Computed values

Crystal & Case & Functional & Remark & Result \\
\hline
OH-terminated α-cristobalite SiO$_2$(101) with 4.9 single Si-OH groups per nm² & band of the O-H stretch of hydrogen-bonded OH bonded to Si (one mode per cell) at the reacting site after the step Hf-O-H* + Hf(NMe2)4 → Hf-O-Hf(NMe2)3* + HNMe2 (earlier: HfCl4 binds at O-H and loses Cl as HCl, then H2O replaces the grafted group's Cl with OH, releasing HCl (three times)), 1.6 nm² surface cell & r2SCAN+rVV10 & such values missed their lab check in r2SCAN+rVV10; the product may have lower forms & harmonic wavenumber 2211 cm-1; harmonic wavenumber with D in place of H 1640 cm-1 \\
β-Si$_3$N$_4$(0001) functionalized with NH$_2$ at 6.0/nm² and NH at 6.0/nm² & band of the rock of NH2 bonded to Si (the highest in wavenumber of 3 such; one mode per cell) at the reacting site before the step N-H* + N-Hf(NH2)3* → (N)2Hf(NH2)2* + NH3 (earlier: HfCl4 binds at N-H and loses Cl as HCl, then NH3 replaces the grafted group's Cl with NH2, releasing HCl (three times)), 1.5 nm² surface cell & r2SCAN+rVV10 & such values missed their lab check in r2SCAN+rVV10 & harmonic wavenumber 975 cm-1; harmonic wavenumber with D in place of H 752 cm-1 \\
amorphous InGaZnO$_4$ slab bearing 6.9 OH per square nanometer of surface & band of the bend of OH bonded to two Zn (the lower in wavenumber of 2 such; one mode per cell) at the reacting site before the step O-H* + O-ZnEt* → (O)2Zn* + C2H6 (earlier: ZnEt2 binds at O-H and loses Et as C2H6), 1.2 nm² surface cell & GGA-PBEsol & such values missed their lab check in r2SCAN+rVV10; one small patch, and a learned potential made the glass; less sure, as it couples to atoms that were held & harmonic wavenumber 660 cm-1 \\
bare ruthenium (0001) substrate & band of the skeletal bend at O bonded to Al, C and Ru (mixed with the rock of CH3 bonded to C; the higher in wavenumber of 2 such; one mode per cell) at the reacting site after the step AlMe2(OiPr) → AlMe(OiPr)* + Me*, 1.0 nm² surface cell & r2SCAN+rVV10 & such values missed their lab check in r2SCAN+rVV10; the product may have lower forms & harmonic wavenumber 540 cm-1 \\
GaN (gallium(III) nitride) & phosphorus-vacancy pair (PN–VN), charge +1, C1 symmetry, local vibrational mode: the 2nd highest of 3, in a phonon gap & RPBE at r2SCAN's lattice & its lab check passed, but had no case like this & harmonic wavenumber 470 cm-1 \\
hydroxylated m-HfO$_2$($\bar{1}$11) with 2.3 terminal and 2.3 bridging OH groups per nm² & band of the antisymmetric Hf-O stretch of O bonded to three Hf and Mo (mixed with the Hf-O stretch of O bonded to Hf and Mo; Mo-O stretch of O bonded to three Hf and Mo; one mode per cell) at the reacting site after the step O-H* + MoO2Cl2 → O-MoO2Cl* + HCl, 1.3 nm² surface cell & rev-vdW-DF2 & such values missed their lab check in r2SCAN+rVV10; the product may have lower forms; less sure, as it couples to atoms that were held & harmonic wavenumber 524 cm-1 \\
bare Mo(110) & band of the antisymmetric deformation of CH3 bonded to N (the lower in wavenumber of 2 such; 2 modes per cell) at the reacting site after the step SiMe3(NMe2) → SiMe3* + NMe2*, 1.1 nm² cell & rev-vdW-DF2 & such values missed their lab check in r2SCAN+rVV10; the product may have lower forms & harmonic wavenumber (intensity-weighted mean) 1339 cm-1 \\